First-principles data

Q: What does r2SCAN+U give for orthorhombic Ca3CuFe2O7 [Pmc21]?
A: The volume per atom is 12 Å3/atom.

Q: What does r2SCAN+rVV10 give for trigonal Cu4ErGe4Y3 [P-3m1]?
A: The volume per atom is 19 Å3/atom.